SCAN+rVV10 run on wurtzite ZnO (P63mc), +2.25% shear strain between [0001] and [1-100] (remark: doubtful: the cell isn't fully relaxed) finished: calculated band gap = 1.13 eV [expt.: unstrained ZnO (wurtzite, P63mc): band gap = 3.37 eV]
HISS+SOC run on trigonal ordered Hf₀.₅Zr₀.₂₅Ti₀.₂₅Se₂ (P3m1, #156) finished: calculated band gap = 0.86 eV